First-principles data

Q: What does HSE06 with spin-orbit coupling where it matters, over all directions give for Be4 O7 Te1 (No. 216)?
A: The effective mass of electrons is 0.35 mₑ.

Task: estimate the HSE06 result for Rb2Hg3Br8 (Cm).
Answer: theoretical band gap 3.18 eV

Q: What does HSE06 give for tetragonal SrHfO3?
A: The theoretical band gap is 5.72 eV.
Experiment gives SrHfO3 (cubic perovskite, Pm-3m) a band gap of 6.1 eV.

Q: What does r²SCAN+rVV10 give for Cd1 Hg1 Mg2 Se4 (No. 115)?
A: The theoretical band gap is 0.78 eV.